DFT results

Within DFT (r2SCAN), Pb3O2(SO4) in P21/m is found to have a calculated band gap of 3.3 eV.
Within DD-r2SCANH with spin-orbit coupling, RbAu in Fm-3m, No. 225 is found to have a calculated band gap of 3.5 eV.
Within hybrid DFT (HSE06), BeSeO4 in C2221 is found to have a calculated band gap of 6.1 eV.
OsAlP in Aea2, No. 41 was studied in r2SCAN+rVV10, where its calculated band gap equals 0.9 eV.
LiTlS2 in I-42d was studied in hybrid DFT (HSE06), where its calculated band gap equals 2.2 eV.
Mg4RhPd in P4/mmm was studied in DFT (r2SCAN), where its calculated band gap equals 0.0 eV.
Experiment gives Ge0.5Si0.5 (alloy, amorphous) an optical gap of 1.45 eV (film, hydrogenated a-Si,Ge:H, about 50 at.% Ge, glow discharge, Tauc plot). Within r2SCAN+rVV10, 2H-Ge0.5Si0.5 is found to have a calculated band gap of 0.6 eV.
DyGaSn in P63/mmc was studied in DFT (r2SCAN) (remark: 4f levels left out), where its calculated band gap equals 0.0 eV.
SrMgH4 in Cmc21, No. 36 was studied in DD-RSH-CAM with spin-orbit coupling, where its calculated band gap equals 4.7 eV.
Within hybrid DFT (HSE06), Pt16Sn16S15 in R3 is found to have a calculated band gap of 0.7 eV.
Within hybrid DFT (HSE06), K2WO3(TeO3) in P21/m, No. 11 is found to have a calculated band gap of 4.4 eV.
ZrTa2O7 in I-4m2, No. 119 was studied in hybrid DFT (HSE06), where its calculated band gap equals 4.1 eV.